Calculated properties

W(110) (clean surface), reaction Mo(cht)(CO)3 → C10H7MoO3* + H* (by C-H scission; Mo(cht)(CO)3 = tricarbonyl(cycloheptatriene)molybdenum) at a full inhibitor layer of 3-hexyne (bound by hexyne → C6H9* + ½ H2; 3.4 per nm²), less one molecule per cell,, 1.48 nm² cell, gas at 10 Pa by transition-state theory on rev-vdW-DF2//r2SCAN+rVV10 (remark: not checked against measurements; from a constrained structure, not a true saddle; no path to this product was searched; other bonds change too; the top may be a constrained point on the way into the layer; with estimated vibrations) → log10(net TOF / s⁻¹) at 150 °C, without competing reactions -11.6, log10(net TOF / s⁻¹) at 250 °C, without competing reactions -10.3, log10(net TOF / s⁻¹) at 350 °C, without competing reactions -9.4
elementary step Al(CH3)2Cl* + RhCl(CO)2* → Al(CH3)2Cl2* + Rh(CO)2* on Al/Rh-terminated RhAl(110) by rev-vdW-DF2 (remark: this method puts whole depositions too far uphill) → reaction energy with each species adsorbed separately -0.29 eV
an interstitial N2 molecule in amorphous InGaZnO4 of low density (4.75 g/cm³), at a site beside a void where it rests at charge 0 as an N2 molecule, with N bonded to no metal, and N bonded to no metal, Fermi level at the conduction band minimum, against N2 gas by HISS (remark: a learned potential made the glass; not checked against measurements; without dispersion; one site in one model) → formation energy of the defect in the 0 charge state -0.05 eV
OH-terminated amorphous Al2O3 (7.2 OH nm⁻²), surface Al atom (bonded to 4 O; 3.4 Å below the adsorbate-free surface's top heavy atom) beside intact adsorbed MoF6, coverage 0.90 per nm² by r2SCAN ΔSCF on r2SCAN+rVV10 geometries (remark: its lab check passed, but had no case like this; one small patch, and a learned potential made the glass; the surface is metastable, as it has a lower form; includes a rearrangement of the slab; at best metastable, as a reacted form is lower; a bond of the surface opens) → Al 2p3/2 chemical shift referenced to the substrate's own Al 2p3/2 line 0.75 eV, Al 2p3/2 core-level shift excluding final-state screening, relative to the same line of the substrate 0.63 eV, final-state term of ΔEB(Al 2p3/2) relative to the substrate peak 0.12 eV
SiH2Cl2 on Si-terminated C54 TiSi2(111) with 10.3 preadsorbed Cl atoms per nm², 1.36 nm² cell by r2SCAN+rVV10//rev-vdW-DF2 (remark: the same calculation in rev-vdW-DF2 missed its lab check on clean surfaces; the surface itself rearranges; the layer rearranges into a lower form than its reference; an adsorbed state may be short-lived; the layer has a lower arrangement that the search missed; may include a further rebuilding of the surface; it binds differently on the clean surface) → adsorption energy difference from the bare surface (positive if weaker) 0.18 eV
gaseous GaHMe2, name: hydridodimethylgallium by B2GP-PLYP-D3(BJ)//ωB97X-D3(BJ) (remark: not checked against measurements) → adiabatic ionisation energy 8.87 eV
3-hexyne adsorbed on bare Cu2O(111), coverage 0.81 per nm², intact by RPBE-D3//r2SCAN+rVV10 (remark: the surface is metastable, as it has a lower form; a bond of the surface opens) → adsorption energy E_ads (negative = exothermic) -1.61 eV
Σ7 (321)[-111] symmetric tilt grain boundary in bcc Mo, pulled along its normal at 0 K with the lateral lattice held, 30-site bicrystal 2.7 Å across at its narrowest with boundaries 13 Å apart, 450 eV cutoff by DFT-r2SCAN → mean lateral stress (at the highest normal stress, tension positive) 14.8 GPa, shear stress on the boundary plane (at the highest normal stress) 0.0 GPa